HSE06 ΔSCF on r²SCAN geometries run on InGaZnO4 (amorphous), Zn atom (neighbours O at 1.88, 1.88 and 1.89 Å; nearest metal Zn at 3.07 Å; 2.21 Å from the defect) at an O vacancy (charge +2; the missing O was bonded to 2 In and 2 Zn; nearest metals Zn at 2.2 Å, In at 2.3 Å, In at 2.4 Å, Zn at 2.5 Å and Zn at 3.4 Å) (remark: not checked against measurements; a learned potential made the glass; without the cell's charged background, about 0.2 eV higher per unit of positive charge) finished: Zn 2p binding energy relative to the average for zinc in the defect-free film = 0.50 eV